Simulation summary

CaCoN (P42/mmc); r2SCAN+U and PBEsol+U; total (electronic + ionic) dielectric constant: 17.0
LaS6Y3 (P21/m); r2SCAN with spin–orbit coupling; thermoelectric power of the undoped crystal at 900 K with density-of-states scattering: -144 uV/K
MgGe(PO4)2 (C2/m), at 300 K; DFT (r2SCAN); κ-weighted median phonon group velocity for transport along the least conductive direction: 2.1 km s⁻¹; median phonon scattering time for heat-carrying modes in the direction of poorest heat conduction: 4.9 ps
O9P2Ti2 (C2/m), at 600 K; DFT (r2SCAN); frequency below which phonons contribute 50% of κL in 100 nm grains: 96 cm^-1; frequency below which phonons contribute 90% of κL in 100 nm grains: 409 cm^-1
YAuGeS3 (Pnma), at 300 K; DFT (r2SCAN); single-grain lattice thermal conductivity κl (a axis, 100 nm grain): 0.60 W/m·K; phonon thermal conductivity in the b direction inside one 100 nm grain: 0.79 W/m·K; c-axis lattice thermal conductivity of a single 100 nm grain: 0.43 W/m·K
BaGaHSn (P3m1); DFT (r2SCAN); mean onsite force constant of the barium atoms: 63 N/m; mean onsite force constant of the gallium atoms: 118 N/m; mean onsite force constant of the tin atoms: 105 N/m; mean onsite force constant of the hydrogen atoms: 54 N/m
AgBaP (P63/mmc), holes; HSE06 with spin–orbit coupling; Seebeck coefficient S at T = 300 K and doping concentration 1e+18 cm⁻³: 386 uV/K; Seebeck coefficient S at T = 300 K and doping concentration 1e+19 cm⁻³: 199 uV/K; Seebeck coefficient S at T = 300 K and doping concentration 1e+20 cm⁻³: 62 uV/K
gamma-Bi2O6W, holes; r2SCAN with spin–orbit coupling; Seebeck coefficient S at T = 900 K and doping concentration 1e+18 cm⁻³: 819 uV/K; Seebeck coefficient S at T = 900 K and doping concentration 1e+19 cm⁻³: 621 uV/K; Seebeck coefficient S at T = 900 K and doping concentration 1e+20 cm⁻³: 423 uV/K; Seebeck coefficient S at T = 900 K and doping concentration 1e+21 cm⁻³: 228 uV/K
Al2O12P3Rb3 (Cmc21); DFT (r2SCAN); nearest-neighbour bond length d(P–O): 1.49 Å; nearest-neighbour bond length d(Al–O): 1.73 Å; nearest-neighbour bond length d(Rb–O): 2.90 Å
GeB3 (Imma); DFT (r2SCAN); mass-specific isochoric heat capacity at 298 K: 0.530 J/g·K
AgCu2F8Pd (C2/m); DFT (r2SCAN); lattice vibrational free energy at 50 K: 43 meV/atom; lattice vibrational free energy at 100 K: 40 meV/atom; lattice vibrational free energy at 200 K: 25 meV/atom; lattice vibrational free energy at 298 K: 0.0 meV/atom; lattice vibrational free energy at 600 K: -116 meV/atom; lattice vibrational free energy at 1000 K: -328 meV/atom
As4Mg (P41212); DFT (r2SCAN); lattice vibrational free energy at 50 K: 32 meV/atom; lattice vibrational free energy at 100 K: 28 meV/atom; lattice vibrational free energy at 200 K: 10 meV/atom; lattice vibrational free energy at 298 K: -20 meV/atom; lattice vibrational free energy at 600 K: -153 meV/atom; lattice vibrational free energy at 1000 K: -388 meV/atom